DFT results

Compound	Case	Method	Remark	Result
gaseous MoCl4(NCMe)	name: (acetonitrile)tetrachloromolybdenum	ωB97M-V without VV10//ωB97X-D3(BJ)	not checked against measurements	isotropic static electronic polarizability 20.0 Å3
isolated P⁰–V⁰ atom pair	state: lowest found, energy reference: free atoms	scalar-relativistic MP2	not checked against measurements; less sure, as one determinant describes the pair poorly	potential energy of interaction with the atoms 1.1 Å apart 40.54 eV
cassiterite (SnO<sub>2</sub>)	vacant O lattice site, charge state +2, free-carrier scattering neglected, defect concentration 1 × 10²⁰ cm⁻³, directionally averaged	r2SCAN + T-matrix and Boltzmann transport	this method missed its lab check on dopants that give free carriers; the defect's scattering is probably a little low; a lower structure may have been missed; this charge state may not be the stable one	decrease in the lattice contribution to the thermal conductivity at 300 K 28 %; defect contribution to the thermal resistivity at 300 K 8.3 m K/kW
single Cu atom on freestanding 1T-HfS<sub>2</sub> monolayer with one S vacancy in the top S layer	-	r2SCAN+rVV10	this method missed its lab check	E<sub>sheet</sub> + E<sub>free</sub> atom − E<sub>sheet</sub>+atom at the most stable site 3.69 eV; transition-state energy for penetration relative to the free atom -2.15 eV; formation energy at the most stable site, referenced to bulk Cu 0.45 eV; energy change on moving one Cu atom from the bulk to the transition state for crossing the sheet 1.98 eV; energy relative to an adatom on the pristine sheet at its deepest site -0.79 eV; energy difference between the penetration transition state and an adatom on the pristine sheet, positive if the transition state is higher 0.74 eV